Computed values

At the DFT-PBEsol level, the band of the wag of CH2 bonded to two C (mixed with the C-C stretch of CH2 bonded to two C; C-C stretch of CH bonded to two C and Ir; the lower in wavenumber of 2 such; one mode per cell) at the reacting site after the step O-H* + Ir(MeCp)(chd) → O-Ir(chd)* + MeCpH (chd = 1,3-cyclohexadiene) on OH-terminated α-cristobalite SiO$_2$(101) with 4.9 single Si-OH groups per nm² (cell covering 1.6 square nanometres) (remark: not checked against measurements; the product may have lower forms; rough, from few k-points) shows an IR intensity per cell summed over both in-plane directions of 1.7 km/mol.